{"formula": "P-doped amorphous SiO2 (PSG) with eight Si atoms for every P atom (simulation cell Si₃₂P₄O₇₄)", "case": "reaction P-O + CH3OH → P-OCH3 + H-O of one molecule with one P-O bond, one 1.58 Å P–O bond chosen for a low transition state, attacked P bonded to 4 O, leaving O bonded to 1 P and 1 Si at 137° to the bond, at the transition state", "xc": "r2SCAN+rVV10", "remark": "the glass is a bond-switching model; other bonds change too; the highest of 2 saddles; the H passes by way of another atom; a higher saddle may lie on the way", "partial charge of the attacked phosphorus from Bader analysis [e]": 3.74, "Bader charge on the leaving O atom [e]": -1.52, "net Bader charge on the reacting molecule's O [e]": -1.35, "AIM charge on the hydrogen atom being transferred [e]": 0.68}
{"formula": "GaAs (F-43m) with Ca replacing 1.56% of the Ga atoms (3.4×10²⁰ cm⁻³)", "case": "periodically repeated neutral dopants, lattice constants fixed at the undoped r2SCAN values, no SOC", "xc": "TASK on r2SCAN geometries", "remark": "the same calculation in HSE06 missed its lab check", "BM shift (undoped host, RBA, same hole density p) [eV]": 0.284, "optical mass m_opt of the pristine host in the rigid-band approximation (RBA) at equivalent hole doping [m_0]": 0.385, "unscreened plasma frequency ħω_p (rigid-band model of the undoped host, same hole density) [eV]": 1.11}
{"formula": "Ge substituting for one Co atom in the top layer of Co/Si-terminated CoSi₂(110)", "xc": "BEEF-vdW on rescaled rev-vdW-DF2 geometries", "remark": "the same calculation in rev-vdW-DF2 missed its lab check on pure metals", "Ge-on-Co substitutional formation energy E_form with chemical potentials from the elemental solids (Co ferromagnetic) [eV]": 0.53, "energy of segregation from the corresponding site 3.8 Å deep to this site (negative if favorable) [eV]": -1.96}
{"formula": "a-GaZnO (Ga:Zn = 5:1)", "case": "Ga atom (bonded to 4 O; 3.96 Å from the defect) at interstitial H (charge -1; as H on metal; nearest metals Zn at 1.6 Å, Ga at 1.7 Å, Ga at 3.0 Å, Ga at 3.1 Å and Ga at 3.6 Å)", "xc": "r2SCAN meta-GGA", "remark": "not checked against measurements; a learned potential made the glass; usually not the lowest form at this charge; without the cell's charged background, about 0.2 eV higher per unit of positive charge; with the core hole its sign may differ", "initial-state contribution to the Ga 1s binding energy shift from the average over Ga atoms in the defect-free film [eV]": 0.08, "change in the atom's initial-state Ga 1s binding energy on introducing the defect [eV]": 0.03}
{"formula": "Ag atom at the [12̄10]-axis symmetric tilt grain boundary on the (202̄1) plane of hcp Ru", "case": "one solute per 0.72 nm² of boundary area", "xc": "DFT (PBEsol)", "remark": "only its sign in r2SCAN was checked against measurements", "effect of solute on work of separation, per solute atom, Rice-Wang (positive = cohesion-enhancing, negative = embrittling), without solute rearrangement to other surface sites [eV]": -1.05}
{"formula": "gas-phase formation of WH₂Cl₃ and AlH₂Cl from WHCl₄ and AlH₃ via ligand exchange", "xc": "r2SCAN-D4//ωB97X-D3(BJ)", "remark": "not checked against measurements; a structure keeps a stray imaginary mode; strong spin-orbit coupling is left out", "enthalpy of reaction at 298 K [kJ mol⁻¹]": -81.0}
{"formula": "second transition state for aqueous HF₂⁻ cleaving the Si-Si bond of the Si model cluster SiH₂(SiH₃)-SiH₃", "case": "2 further explicit waters, etchant at 1 mol/L, associative path; at this point: Si-Si breaks", "xc": "B3LYP-D4/C-PCM", "interatomic distance r(Si-Si) for the bond to the departing group [angstrom]": 2.652, "imaginary frequency magnitude [cm⁻¹]": 109}
{"formula": "SiO₂ on a 4H-SiC(112̄0) substrate", "case": "O atom (bonded to 3 Si at 1.73 to 1.96 Å; 0.4 Å from the defect's centre; 1.1 Å into the 4H-SiC from the interface) at a C vacancy (charge 0; 0.8 Å into the 4H-SiC from the interface) in a stack", "xc": "HSE06 hybrid DFT", "remark": "one small model of the interface; atoms move off their sites", "ground-state intrinsic atomic orbital charge q_IAO of O [e]": -0.81}
{"formula": "a-InGaO (In:Ga = 1:2)", "case": "Ga atom (bonded to 5 O; 2.81 Å from the defect) at an O vacancy holding two H (charge 0; as two H on metals; the missing O was bonded to 1 In and 2 Ga; nearest metals Ga at 2.0 Å, Ga at 2.2 Å, In at 2.3 Å, Ga at 2.8 Å and Ga at 3.5 Å)", "xc": "r2SCAN meta-GGA", "remark": "not checked against measurements; a learned potential made the glass; with the core hole its sign may differ", "initial-state contribution to the Ga 1s binding energy shift from the average over Ga atoms in the defect-free film [eV]": -0.22, "change in the atom's initial-state Ga 1s binding energy on introducing the defect [eV]": 0.09}
{"formula": "decomposition of surface-bound N₂H₄ to 2 surface-bound NH₂ fragments on the Ir(100) facet", "xc": "rev-vdW-DF2", "remark": "not checked against measurements", "reaction energy at infinite separation of the adsorbed species [eV]": -2.11}
{"formula": "oxygen-modified NiSi(010) (initially bare, 10.6 adsorbed O/nm², Pnma indexing with b as the smallest lattice constant)", "case": "lateral cell area of 1.13 nm²", "xc": "r2SCAN+rVV10", "remark": "a rebuilt layer, which a real surface needn't reach; the starting surface has a lower form", "average Bader charge before modification on lifted surface Si bonded to 1 added O [e]": 0.79, "mean net Bader charge after modification, lifted surface Si atoms bonded to 1 added O atoms [e]": 1.26, "mean interatomic distance r(Si–Ni) in the unmodified structure for back bonds that remain intact when surface Si binds 1 added O and is lifted [angstrom]": 2.248, "avg. Si–Ni backbond length, post-modification (intact bonds only, raised surface Si with 1 added O attached) [angstrom]": 2.355}
{"formula": "HfO2", "sg": "Pca21", "case": "Si on Hf's site next to Ti on Hf's site, in its lowest form at each charge", "xc": "DD-r2SCAN", "remark": "the supercell may bias an open shell's anisotropy; not checked against measurements", "lowest of the three principal elastic dipole components, charge -1, Fermi level pinned to the VBM (positive = lattice dilation) [eV]": -16.0, "intermediate principal component of the defect elastic dipole in charge state -1, Fermi energy at the valence-band maximum, positive for a defect that expands the host [eV]": -10.5, "largest principal value of the elastic dipole tensor in charge state -1 with the Fermi level at the VBM (positive for lattice expansion) [eV]": 5.0}
{"formula": "tetragonal P4mm PbZr₀.₅Ti₀.₅O₃(001) slab between two Co-terminated CoAl(001) contacts held at the same potential", "case": "16 cation planes thick, ending in (Zr,Ti)O2 below and PbO above, ordered alloy, CsCl-type CoAl strained to fit the film, abrupt single-domain model", "xc": "spin-polarized r2SCAN+rVV10 on geometries relaxed without spin", "remark": "not checked against measurements; an energy is sensitive to spin", "net energy change on reversing the polarization from down to up [J/m2]": 0.27}
{"formula": "(2×1)-reconstructed Ge(100) carrying one I on every dimer atom", "case": "etch step (*Ge)2(*GeI)GeI + HF(g) → (*Ge)2(*GeI)GeF + HI(g) (HF replacing I), lateral cell area of 1.28 nm²", "xc": "RPBE//r2SCAN+rVV10", "remark": "r2SCAN+rVV10 missed its lab check on barriers", "activation energy Ea, referenced to the adsorbed state [eV]": 1.24, "ΔETS (relative to the separated reactants) [eV]": 1.24, "reverse barrier from the adsorbed products [eV]": 1.22}
{"formula": "cubic Al₄Sb₃As", "sg": "P4̄3m", "case": "substitutional ruthenium on the aluminum site (Ru_Al), atomically ordered alloy", "xc": "DD-RSH-CAM", "remark": "spin-orbit coupling matters here, and is left out; less sure for a partly filled d or f shell", "ε(+/0) − Ev [eV]": 0.35, "Ec − ε(+/0) [eV]": 1.12, "ε(0/-) − Ev [eV]": 0.98, "Ec − ε(0/-) [eV]": 0.50}
{"formula": "(101) surface of α-cristobalite SiO₂ with 4.9 Q³ silanols per nm²", "case": "reaction O-H* + O-Mg(C5H5)* → (O)2Mg* + CpH (later ligand exchange; following O-H* + MgCp2 → O-Mg(C5H5)* + CpH; the grafted Mg is bonded to one O and one OH of the surface), periodic cell with a 1.63 nm² cross section", "xc": "HSE06-D3(BJ)//r2SCAN+rVV10", "remark": "r2SCAN+rVV10 missed its lab check on barriers; a lower path may exist; may be largely strain", "activation energy [eV]": 0.36, "reverse barrier from the adsorbed products [eV]": 0.45, "effective barrier with desorption included (largest climb from any state to a later one along the reaction path) [eV]": 0.92}
{"formula": "Mo in place of Si at the (131) twin boundary in C54-phase TiSi₂", "case": "1.37 at./nm² of solute, a < b < c", "xc": "RPBE", "remark": "not checked against measurements", "segregation energy from the same sort of site in bulk TiSi₂ (negative if bound) at the most stable site [eV]": -0.97}
{"formula": "aluminum nitride", "case": "defect pair of substitutional yttrium on the aluminum site and substitutional silicon on the aluminum site (Y_Al–Si_Al), minimum-energy configuration at every charge state", "xc": "DD-r2SCAN", "remark": "not checked against measurements", "ε(0/-) − Ev [eV]": 6.07, "linear pressure coefficient of ε(0/-1) − E_VBM [meV/GPa]": 21, "pressure coefficient of the (0/-1) transition level relative to the conduction band, as depth below the CBM [meV/GPa]": 23}
{"formula": "β-gallium(III) oxide", "sg": "C2/m", "case": "defect pair of substitutional tin on the gallium site and substitutional beryllium on the gallium site (Sn_Ga–Be_Ga), charge +1, spin 1/2, on the Ga site with 4 O at a mean 1.84 Å and the Ga site with 6 O at a mean 2.00 Å, about Cs symmetry, nucleus: Ga with 6 O at 1.94 to 2.09 Å, 4.18 Å from the atom with the most spin, mean of 2 alike", "xc": "DD-PBE0 on HSE06 geometries", "CQ(⁶⁹Ga) [MHz]": 9.87, "spin-up minus spin-down electron count in the atom's Voronoi cell [electrons]": 0.000}
{"formula": "CH₃OH* → CH₂OH* + H* step on the (101) face of Al/Cu-terminated θ-CuAl₂", "xc": "harmonic transition-state theory on rev-vdW-DF2", "remark": "this method missed its lab check on barriers", "200 °C forward rate constant, log10(k/s⁻¹)": -4.8, "300 °C forward rate constant, log10(k/s⁻¹)": -1.9, "400 °C forward rate constant, log10(k/s⁻¹)": 0.2, "log10 of the reverse rate constant in s⁻¹ at 300 °C, per site at unit coverages": 0.7, "log10 of the reaction probability per gas-surface collision at 300 °C": -11.9}
{"formula": "amorphous In-Ga-Zn-O (In:Ga:Zn = 2:1:1)", "case": "In atom (bonded to 6 O; 2.74 Å from the defect) at interstitial H (charge +1; as a hydroxyl; nearest metals Zn at 2.5 Å, In at 2.5 Å, Ga at 2.7 Å, In at 2.7 Å and In at 2.9 Å)", "xc": "LAK on r2SCAN geometries", "remark": "such values missed their lab check, which had only other elements; a learned potential made the glass; includes a lasting rearrangement of the glass", "¹¹⁵In nuclear quadrupole coupling constant (C_Q) [MHz]": 173}
{"formula": "a-InGaO (In:Ga = 2:1)", "case": "O atom (bonded to 1 In and 2 Ga; 2.94 Å from the defect) at interstitial H (charge -1; as H on metal; nearest metals In at 1.8 Å, In at 2.3 Å, Ga at 2.5 Å, In at 3.2 Å and Ga at 3.5 Å)", "xc": "LAK on r2SCAN geometries", "remark": "such values missed their lab check; a learned potential made the glass; usually not the lowest form at this charge", "nuclear quadrupole coupling constant C_Q of ¹⁷O [MHz]": 4.92}
{"formula": "bare W(110)", "case": "C atom (in C12H30MoN4; bonded to 3 H and N; one of 4 alike) of reacted Mo(NtBu)2(NMe2)2 (split into C10H24MoN3 (on W) and C2H6N (on W)), coverage 0.67 per nm²", "xc": "r2SCAN on r2SCAN+rVV10 geometries", "remark": "other products may be lower", "ground-state Bader charge of C [e]": 0.31, "Bader charge on C in the core-hole state, including the charge of the hole [e]": -0.80, "adsorbate's uptake of Bader electrons in response to core ionisation (overstates the charge transfer)": 0.56, "spread of the C 1s initial-state shifts across like atoms (highest minus lowest) [eV]": 0.27}
{"formula": "H_i in a-In-Zn-O (In:Zn = 1:3)", "case": "independent structural model 4 with 153 atoms", "xc": "DD-PBE0 + transition-state theory with r2SCAN prefactors", "remark": "a learned potential made the glass; the activation energy is too high, to judge by measurements", "Arrhenius pre-exponential of the diffusivity as log10(D0 in cm²/s), q = +1, T = 100–400 °C": -1.4}